Calculated properties

Formula & System & Functional & Remark & Reaction energy (from the separated reactants to the adsorbed products) [eV] \\
\hline
Ru (0001), bare & reaction Hf(NEtMe)4 → Hf(NEtMe)3* + NEtMe* (Hf(NEtMe)4 = tetrakis(ethylmethylamido)hafnium), 1.01 nm² supercell & RPBE//r²SCAN+rVV10 & not checked against measurements & 1.78 \\